Computed values

* fourth transition state in the aqueous cleavage of the Si-O bond of SiF3-OSi(OH)3 (a cluster model of SiO2) by H2F3⁻, 3 further explicit waters, etchant at 1 mol/L, associative path; at this point: Si-O breaks and H transfer: B3LYP-D4/C-PCM internuclear distance of the scissile Si–O bond to the leaving group 3.131 angstrom, absolute value of the imaginary frequency 54 1/cm
* second activated complex formed as H3PO4 splits the silicon–oxygen bond of Si(OH)2F-OSiH3 (a cluster mimicking SiO2) in aqueous solution, 3 further explicit waters, etchant at 1 mol/L, associative path; at this point: Si-O breaks and H transfer: B3LYP-D4/C-PCM internuclear distance of the scissile Si–O bond to the leaving group 2.297 angstrom, absolute value of the imaginary frequency 158 1/cm
* transition state 1 in the aqueous-phase Si–O scission of the SiO2 model cluster Si(OH)3-OSiH3 by HCl, 3 further explicit waters, etchant at 1 mol/L, its parts already together, associative path; at this point: Si-Cl forms and 2 H transfers: B3LYP-D4/C-PCM internuclear distance of the scissile Si–O bond to the leaving group 1.831 angstrom, absolute value of the imaginary frequency 312 1/cm, forming Si–Cl bond distance 2.323 angstrom, angle between the forming bond and the leaving-group bond 179 deg
* the second intermediate in the aqueous cleavage of the Si-O bond of SiF3-OSiH3 (a cluster model of SiO2) by H3PO4, 3 further explicit waters, etchant at 1 mol/L, associative path; at this point: adduct: B3LYP-D4/C-PCM internuclear distance of the scissile Si–O bond to the leaving group 1.741 angstrom
* the first intermediate in the aqueous cleavage of the Si-O bond of SiF3-OAs(OH)2 (a cluster model of arsenic-doped oxide) by acid hydrolysis with H3O⁺, 3 further explicit waters, etchant at 1 mol/L, associative path; at this point: adduct: B3LYP-D4/C-PCM internuclear distance of the scissile Si–O bond to the leaving group 1.633 angstrom
* third intermediate in the aqueous cleavage of the Si-O bond of SiF3-OSiH3 (a cluster model of SiO2) by H3PO4, 3 further explicit waters, etchant at 1 mol/L, associative path; at this point: adduct: B3LYP-D4/C-PCM internuclear distance of the scissile Si–O bond to the leaving group 1.867 angstrom
* intermediate in the aqueous cleavage of the Si-O bond of Si(OH)2-O in the ring Si(OH)2O(Si(OH)2O) (a cluster model of strained SiO2) by acid hydrolysis with H3O⁺, 3 further explicit waters, etchant at 1 mol/L, associative path; at this point: adduct: B3LYP-D4/C-PCM internuclear distance of the scissile Si–O bond to the leaving group 1.726 angstrom
* second transition state in the aqueous cleavage of the Si-O bond of Si(OH)F2-OH by OH⁻, 3 further explicit waters, etchant at 1 mol/L, associative path; at this point: Si-O breaks and 2 H transfers: B3LYP-D4/C-PCM internuclear distance of the scissile Si–O bond to the leaving group 2.196 angstrom, absolute value of the imaginary frequency 186 1/cm
* third transition state in the aqueous cleavage of the Si-O bond of Si(OH)2(O⁻)-OSiH3 (a cluster model of SiO2 in an alkali) by acid hydrolysis with H3O⁺, 3 further explicit waters, etchant at 1 mol/L, associative path; at this point: Si-O breaks and H transfer: B3LYP-D4/C-PCM internuclear distance of the scissile Si–O bond to the leaving group 1.891 angstrom, absolute value of the imaginary frequency 590 1/cm
* first transition state in the aqueous cleavage of the Si-O bond of Si(OH)3-OB(OH)3⁻ (a cluster model of borosilicate glass) by HF, 3 further explicit waters, etchant at 1 mol/L, associative path; at this point: Si-F forms and H transfer: B3LYP-D4/C-PCM internuclear distance of the scissile Si–O bond to the leaving group 1.683 angstrom, absolute value of the imaginary frequency 458 1/cm, forming Si–F bond distance 1.911 angstrom, angle between the forming bond and the leaving-group bond 87 deg
* first transition state in the aqueous cleavage of the Si-O bond of Si(OH)3-OPO(OH)2 (a cluster model of phosphosilicate glass) by OH⁻, 3 further explicit waters, etchant at 1 mol/L, associative path; at this point: Si-O forms and H transfer: B3LYP-D4/C-PCM internuclear distance of the scissile Si–O bond to the leaving group 1.707 angstrom, absolute value of the imaginary frequency 632 1/cm, forming Si–O bond distance 1.862 angstrom, angle between the forming bond and the leaving-group bond 89 deg
* the second intermediate in the aqueous cleavage of the Si-O bond of Si(OH)3-OGa(OH)2(H2O) (a cluster model of a silicate of Ga) by HF with H3O⁺, 3 further explicit waters, etchant at 1 mol/L, its parts already together, associative path; at this point: adduct: B3LYP-D4/C-PCM internuclear distance of the scissile Si–O bond to the leaving group 1.615 angstrom, new-bond length d(Si–F) 1.726 angstrom, angle of the new bond relative to the bond to the leaving group 95 deg
* second transition state in the aqueous cleavage of the Si-O bond of Si(OSiH3)2(OH)-OSiH3 (a cluster model of SiO2) by two HF, 3 further explicit waters, etchant at 1 mol/L, its parts already together, associative path; at this point: H transfer: B3LYP-D4/C-PCM internuclear distance of the scissile Si–O bond to the leaving group 1.854 angstrom, absolute value of the imaginary frequency 515 1/cm
* gas-phase formation of Si(CH3)3(OCH3) and HCl from SiCl(CH3)3 and CH3OH by protonolysis: ωB97X-D3(BJ) interatomic distance R(Si-O) of the newly created bond in the first product 1.66 angstrom, MBO(Si–O) for the new bond in the first product 1.12, Hirshfeld atomic charge of silicon in product 1 0.43 e, new H–Cl bond length in the second product 1.28 angstrom, second-product Mayer bond order for the newly created H–Cl bond 0.99
* second intermediate in the aqueous cleavage of the Si-O bond of SiF3-OSiH3 (a cluster model of SiO2) by water (helped by HF), 3 further explicit waters, etchant at 1 mol/L, associative path; at this point: adduct: B3LYP-D4/C-PCM internuclear distance of the scissile Si–O bond to the leaving group 1.673 angstrom
* second transition state in the aqueous cleavage of the Si-O bond of Si(OH)2-O in the ring Si(OH)2O(Si(OH)2O) (a cluster model of strained SiO2) by F⁻, 3 further explicit waters, etchant at 1 mol/L, associative path; at this point: Si-O breaks: B3LYP-D4/C-PCM internuclear distance of the scissile Si–O bond to the leaving group 2.208 angstrom, absolute value of the imaginary frequency 166 1/cm
* INT2 for Si–O cleavage by HF in the SiO2 cluster model Si(OH)3-OSiH3 in aqueous solution, 1 further explicit water, etchant at 1 mol/L, associative path; at this point: adduct: B3LYP-D4/C-PCM internuclear distance of the scissile Si–O bond to the leaving group 1.908 angstrom, new-bond length d(Si–F) 1.699 angstrom, angle of the new bond relative to the bond to the leaving group 178 deg
* first intermediate in the aqueous cleavage of the Si-O bond of SiF2-O in the ring SiF2O(SiH2O)2 (a cluster model of strained SiO2) by water, 3 further explicit waters, in pure water, associative path; at this point: adduct: B3LYP-D4/C-PCM internuclear distance of the scissile Si–O bond to the leaving group 1.659 angstrom
* second transition state for Si–O bond cleavage in the SiO2 cluster model Si(OH)F2-OSi(OH)3 by HF and H3O⁺ in aqueous solution, 3 further explicit waters, etchant at 1 mol/L, its parts already together, associative path; at this point: H transfer: B3LYP-D4/C-PCM internuclear distance of the scissile Si–O bond to the leaving group 1.903 angstrom, absolute value of the imaginary frequency 341 1/cm
* third transition state in the aqueous cleavage of the Si-O bond of Si(OH)2F-OSiH3 (a cluster model of SiO2) by HF with H3O⁺, 3 further explicit waters, etchant at 1 mol/L, its parts already together, associative path; at this point: Si-O breaks: B3LYP-D4/C-PCM internuclear distance of the scissile Si–O bond to the leaving group 2.272 angstrom, absolute value of the imaginary frequency 123 1/cm
* first intermediate in the aqueous cleavage of the Si-O bond of SiF3-OSiF3 (a cluster model of SiO2) by water, 3 further explicit waters, in pure water, associative path; at this point: adduct: B3LYP-D4/C-PCM internuclear distance of the scissile Si–O bond to the leaving group 1.676 angstrom
* second transition state in the aqueous cleavage of the Si-O bond of Si(OH)2(O⁻)-OSiH3 (a cluster model of SiO2 in an alkali) by water, 3 further explicit waters, in pure water, associative path; at this point: Si-O breaks: B3LYP-D4/C-PCM internuclear distance of the scissile Si–O bond to the leaving group 2.218 angstrom, absolute value of the imaginary frequency 182 1/cm
* first transition state in the aqueous cleavage of the Si-O bond of Si(OH)2F-OSi(OH)3 (a cluster model of SiO2) by NH2OH (by its O), 3 further explicit waters, etchant at 1 mol/L, associative path; at this point: Si-O forms: B3LYP-D4/C-PCM internuclear distance of the scissile Si–O bond to the leaving group 1.625 angstrom, absolute value of the imaginary frequency 170 1/cm, forming Si–O bond distance 2.328 angstrom, angle between the forming bond and the leaving-group bond 84 deg
* TS2 (aqueous Si–O cleavage by H2F3⁻, Si(OSiH3)2F-OSiH3 cluster model of SiO2), 3 further explicit waters, etchant at 1 mol/L, associative path; at this point: Si-O breaks and 2 H transfers: B3LYP-D4/C-PCM internuclear distance of the scissile Si–O bond to the leaving group 2.289 angstrom, absolute value of the imaginary frequency 154 1/cm
* the first intermediate in the aqueous cleavage of the Si-O bond of SiF3-OB(OH)3⁻ (a cluster model of borosilicate glass) by H3PO4, 3 further explicit waters, etchant at 1 mol/L, associative path; at this point: adduct: B3LYP-D4/C-PCM internuclear distance of the scissile Si–O bond to the leaving group 1.621 angstrom
* second transition state in the aqueous cleavage of the Si-O bond of Si(OH)3-OSiH3 (a cluster model of SiO2) by water (helped by acetic acid), 3 further explicit waters, etchant at 1 mol/L, associative path; at this point: H transfer: B3LYP-D4/C-PCM internuclear distance of the scissile Si–O bond to the leaving group 1.749 angstrom, absolute value of the imaginary frequency 693 1/cm
* the third transition state in the aqueous cleavage of the Si-O bond of Si(OH)F2-OSiH3 (a cluster model of SiO2) by HF, 3 further explicit waters, etchant at 1 mol/L, associative path; at this point: Si-O breaks: B3LYP-D4/C-PCM internuclear distance of the scissile Si–O bond to the leaving group 2.483 angstrom, absolute value of the imaginary frequency 80 1/cm
* pre-reaction complex of the gas-phase reaction Si(CH3)3(OCH3) + Si(OOH)(OSiH3)3 → Si(CH3)3(OOSi(OSiH3)3) + CH3OH, singlet; second reactant: a molecular model of a hydroperoxide; surface modeled: silica: ωB97X-D3(BJ) Si–O distance (bond broken in the reaction) 1.69 angstrom, Mayer bond order of the reaction's scissile Si–O bond 0.94, H–O distance (bond broken in the reaction) 0.99 angstrom, Mayer bond order of the reaction's scissile H–O bond 0.92, separation of the silicon and oxygen atoms between which the reaction forms a bond 3.94 angstrom, MBO of the Si–O bond that forms in the reaction 0.00
* third transition state (TS3) on the pathway in which HF2⁻ attacks Si(OH)F2-OSiH3 (a cluster representing SiO2) in water and cleaves its Si–O bond, 3 further explicit waters, etchant at 1 mol/L, associative path; at this point: H transfer: B3LYP-D4/C-PCM internuclear distance of the scissile Si–O bond to the leaving group 1.863 angstrom, absolute value of the imaginary frequency 510 1/cm
* second transition state in the aqueous cleavage of the Si-O bond of Si(OSiH3)(OH)2-OSiH3 (a cluster model of SiO2) by H2O2 (keeping its O-O bond), 3 further explicit waters, etchant at 1 mol/L, associative path; at this point: H transfer: B3LYP-D4/C-PCM internuclear distance of the scissile Si–O bond to the leaving group 1.854 angstrom, absolute value of the imaginary frequency 401 1/cm
* the second transition state in the aqueous cleavage of the Si-O bond of Si(OH)3-OHf(OH)3 (a cluster model of a silicate of Hf) by OH⁻, 3 further explicit waters, etchant at 1 mol/L, associative path; at this point: H transfer: B3LYP-D4/C-PCM internuclear distance of the scissile Si–O bond to the leaving group 1.726 angstrom, absolute value of the imaginary frequency 433 1/cm
* first transition state in the aqueous cleavage of the Si-O bond of Si(OH)3-OAs(OH)2 (a cluster model of arsenic-doped oxide) by HF, 3 further explicit waters, etchant at 1 mol/L, associative path; at this point: Si-F forms: B3LYP-D4/C-PCM internuclear distance of the scissile Si–O bond to the leaving group 1.655 angstrom, absolute value of the imaginary frequency 170 1/cm, forming Si–F bond distance 2.174 angstrom, angle between the forming bond and the leaving-group bond 82 deg